{"compound": "Sn₂Zn₂SeTe₃", "space_group": "R3̄m", "method": "PET-OMAD-S (machine-learned potential)", "lowest q = 0 optical phonon frequency ν_opt (minus sign if imaginary) [1/cm]": -49.80}
{"compound": "TaAg₂Al₅", "space_group": "I4/mmm", "method": "PET-OMat-S (machine-learned potential)", "GH [GPa]": 41.75, "VRH Young's modulus [GPa]": 109.6, "C11 [GPa]": 160.9, "C12 [GPa]": 89.11, "C13 [GPa]": 70.45, "C33 [GPa]": 116.3}